First-principles data

crystal	space group	system	theory	remark	result
cubic boron nitride	-	Mg_B-Vac_N, charge -1, spin 1/2, about Cs symmetry, nucleus: N with 4 B at 1.55 to 1.57 Å, 3.85 Å from the atom with the most spin, mean of 2 alike	DD-PBE0 on HSE06 geometries	-	isotropic ¹⁴N hyperfine coupling a 2.95 MHz; axial ¹⁴N hyperfine coupling b (A∥ = a + 2b) 0.36 MHz; quadrupole coupling eQVzz/h of ¹⁴N -0.12 MHz; net spin on the atom (in its Voronoi cell) 0.006 electrons
cubic indium oxide	-	Mg_In-Vac_In, 6-fold O-coordinated In site (mean distance 2.18 Å) and 6-fold O-coordinated In site (mean distance 2.19 Å), total magnetic moment 2 μB for q = 0 and 1 μB for q = -1	DD-r²SCAN	-	transition level above valence band (0/-1) 2.04 eV; transition level below conduction band (0/-1) 1.48 eV
gaseous Ti(NHMe)(NMe2)3	-	name: tris(dimethylamido)(methylamido)titanium	binary-encounter-Bethe (BEB) theory on G0W0 levels//ωB97X-D3(BJ)	not checked against measurements	peak total electron-impact ionization cross section 37.4 Å²; electron energy at the peak of the ionization cross section 73 eV
wurtzite GaN	P63mc	Cr on Ga's site, neutral, 3 unpaired electrons, 1e20 defects/cm³, averaged over directions	PBEsol (partly with r²SCAN force constants) + T-matrix and Boltzmann transport	the same calculation in r2SCAN missed its lab check; leaves out scattering by the defect's spin or reorientation; from a small supercell, whose images affect the defect strongly; the force constants are rough; sensitive to a small gap between the defect's levels	lattice thermal conductivity at 300 K (free paths limited by boundaries to 20 nm) 17.5 W/(m K); lattice thermal conductivity at 300 K (free paths limited by boundaries to 100 nm) 39.8 W/(m K); lattice thermal conductivity at 300 K (free paths limited by boundaries to 1000 nm) 68.6 W/(m K)